Simulation summary

Formula & Space group & Functional & Result \\
\hline
LiAgUCl6 & P-31c & r2SCAN+U & electron mass (in the ab plane) 22 m_e; electron mass (along c) 22 m_e \\
BaSr(CN2)Br2 & Cm & r²SCAN & electron mass (along b) 0.38 m_e; electron mass (at 23° from [101]) 0.45 m_e; electron mass (at 7° from [10−1]) 0.59 m_e \\
AlSnF5 & Immm & r²SCAN & electron mass (along b) 0.62 m_e; electron mass (along a) 0.63 m_e; electron mass (along c) 1.8 m_e \\
TlHg5Cl11 & C2/m & r2SCAN+rVV10 & electron mass (at 8° from the normal to the ab plane) 0.33 m_e; electron mass (along b) 0.88 m_e; electron mass (at 8° from a) 1.3 m_e \\